{"formula": "clean Si(100)-p(2×2) surface with asymmetric dimers", "case": "C atom (bonded to O and Co; one of 2 alike) of intact adsorbed CoCp(CO)2, 0.85 nm⁻² coverage", "xc": "r2SCAN+rVV10", "remark": "partly dissociated, with a bond stretched by over 18%", "bond length C-O [Å]": 1.14, "bond length C-Co [Å]": 1.75, "height above the adsorbate-free surface's top heavy atom [Å]": 2.1}
{"formula": "underdense amorphous InGaZnO4 of density 5.24 g/cm³", "case": "O atom (neighbours Ga at 1.80 Å (which has 4 O), Zn at 1.95 Å (4 O), Ga at 1.95 Å (5 O)), quenched sample no. 2, free of defects, convolved with a 1 eV broadening function, energies calibrated on the observed peak of ZnO", "xc": "LAK with a full core hole on r2SCAN geometries", "remark": "not checked against measurements; a learned potential made the glass", "peak cross-section of the O K-edge absorption (the only peak) [Mb]": 1.33}
{"formula": "a-HfO2 with a surface OH coverage of 6.7 per nm²", "case": "reaction O-[C5H13O2Si]* + Hf(NEtMe)4 → O-Hf(NEtMe)3* + [C5H13O2Si]NEtMe* (Hf(NEtMe)4 = tetrakis(ethylmethylamido)hafnium) at a full inhibitor layer of trimethoxy(propyl)silane (bound by Si(nPr)(OMe)3 + H* → SiC5H13O2* + CH4O; 2.5 per nm²), less one molecule per cell,, lateral cell area: 1.19 nm²", "xc": "r2SCAN+rVV10", "remark": "an unconfirmed saddle; one patch of a glass that a learned potential made", "reacting Si-N distance at the transition state [Å]": 1.77, "reacting Hf-O distance at the transition state [Å]": 2.00, "reacting Si-O distance at the transition state [Å]": 2.35, "reacting Hf-N distance at the transition state [Å]": 2.97}
{"formula": "4H-silicon carbide", "case": "B-on-Si substitution complexed with a C vacancy, 4H polytype, charge 0, spin 1/2, on the hexagonal site of C and the quasi-cubic site of Si, about Cs symmetry, nucleus: C with 4 Si at 1.88 to 1.89 Å, 4.83 Å from the atom with the most spin, mean of 2 alike", "xc": "PBEsol on HSE06 geometries", "isotropic ¹³C hyperfine coupling a [MHz]": 22.4, "axial ¹³C hyperfine coupling b (A∥ = a + 2b) [MHz]": 2.57, "net spin on the atom (in its Voronoi cell) [electrons]": 0.031}
{"formula": "the reaction CH3CHCH2* → CH3CHCH* + H* on Si-terminated CoSi2(111)", "xc": "optB88-vdW//rev-vdW-DF2", "remark": "the same calculation in rev-vdW-DF2 missed its lab check; the saddle has no imaginary mode on a rigid slab", "activation barrier from the adsorbed reactant [eV]": 0.65, "energy of the transition state relative to the gas-phase reactant [eV]": 0.12}
{"formula": "carbon", "sg": "Fd-3m, No. 227", "case": "Al–vacancy pair, global-minimum configuration found for each charge state", "xc": "HSE06 hybrid DFT", "transition level above the valence band top at a hydrostatic volume change of -1.5% (-1/-2) [eV]": 2.879, "transition level above the valence band top at a hydrostatic volume change of +1.5% (-1/-2) [eV]": 2.860, "transition level above the valence band top at -2% biaxial strain in the (001) plane in the most favourable orientation (-1/-2) [eV]": 2.653, "transition level above the valence band top at +2% biaxial strain in the (001) plane in the most favourable orientation (-1/-2) [eV]": 2.528, "transition level above the valence band top at -1% strain under uniaxial stress along [110] in the most favourable orientation (-1/-2) [eV]": 2.809, "transition level above the valence band top at +1% strain under uniaxial stress along [110] in the most favourable orientation (-1/-2) [eV]": 2.754}
{"formula": "aqueous cleavage of the Ge-Ge bond of Ge(GeH3)(OH)2-GeH3 (a cluster model of germanium) by F⁻ with NH4⁺", "case": "3 extra explicit H2O, preassociated etchant at 1 mol/L, alternative to the lowest path found, direct route, no adduct", "xc": "ωB97M-V/SMD//B3LYP-D4", "remark": "this method missed its lab check; ωB97M-V's barriers for Ge and SiGe are far above those from measured etch rates", "Gibbs energy barrier at 25 °C (largest rise from the reactants or any minimum reached first) [kJ/mol]": 117.3}
{"formula": "gas-phase reaction CH3F → CH3 + F", "xc": "ωB97M-V//PBE0-D3(BJ)", "remark": "not checked against measurements", "reaction enthalpy at 298 K [kJ/mol]": 461.4}
{"formula": "bare Mo(110)", "case": "MoO2Cl2 adsorbed on a full inhibitor layer of acetic acid (bound by AcOH → C2H3O* + O* + ½ H2; 3.9 per nm²), less one molecule per cell,, 1.54 nm² cell", "xc": "transition-state theory on optB88-vdW//r2SCAN+rVV10", "remark": "not checked against measurements; with estimated vibrations", "Arrhenius activation energy of molecular desorption (400 °C) [eV]": 2.18, "log10 of the rate constant of molecular desorption in s⁻¹ (250 °C)": -2.9, "log10 of the rate constant of molecular desorption in s⁻¹ (400 °C)": 1.8, "log10 of the rate constant of molecular desorption in s⁻¹ (550 °C)": 4.8}
{"formula": "O interstitial in amorphous In-Ga-O (In:Ga = 2:1)", "case": "at a site where it rests at charge 0 as a peroxide ion, with O bonded to In at 2.14 Å, In at 2.15 Å, and O bonded to In at 2.27 Å, In at 2.28 Å, In at 2.63 Å, Fermi level at the conduction band minimum, against ½O2", "xc": "HSE06 (relaxed in HSE06)", "remark": "a learned potential made the glass; not checked against measurements, and a related check on crystals missed; one site in one model; a lower form of another sort isn't counted", "formation energy (charge -1) [eV]": 0.73}
{"formula": "gas-phase dissociative ionization e⁻ + GaMe(NHMe) → GaMe + NHMe⁺ (rearranged) + 2 e⁻", "xc": "CCSD(T)//ωB97X-D3(BJ)", "remark": "not checked against measurements", "thermochemical threshold energy at 0 K [eV]": 7.80}
{"formula": "gas-phase reaction SiI3OCH(CH2N(CH3)2)(CH3) → SiI2OCH(CH2N(CH3)2)(CH3) + I", "xc": "a collision-limit estimate on ωB97M(2)//PBE0-D3(BJ) with Lindemann falloff", "remark": "not checked against measurements", "log10 of an upper bound on the rate constant in s⁻¹ (300 °C, in 100 Pa of N2)": -6.5}